First-principles data

## C dangling bond (backed by three Si, a C adatom over a second-layer C) with added H near the interface of SiO2 on the polar faces of 4H-SiC, depth 0.4 Å in a-SiO$_2$ from interface 1, on Si-face 4H-SiC (0001)
HISS results
remark: one site in one model; a lower structure may be missing; the defect moves or rebonds away from this site; the same calculation in HSE06 missed its lab check
binding energy relative to an isolated H atom (positive if bound) with the Fermi level at the 4H-SiC valence band maximum: 3.53 eV